Li₂CuInAs₂ [R3m], at p = 10 GPa
functional: PET-OMat-S (machine-learned potential)
volume: 16.5 Å³ per atom

rock-salt GeC [Fm-3m]
functional: r2SCAN
volume: 10.3 Å³ per atom